Task: estimate the PBEsol result for a two-dimensional structure of S4 Se3 Sn2 Te1 Zr2.
Answer: E<sub>mix</sub> (reference: ZrSnS<sub>2</sub>Se<sub>2</sub> and ZrSnS<sub>2</sub>Te<sub>2</sub> sheets of the same type) 0.429 meV atom⁻¹